First-principles data

Crystal & Space group & Functional & Mean atomic volume [Å³/atom] \\
\hline
Ni$_2$AlAs & Pmn2$_1$, #31 & PBE & 13.6 \\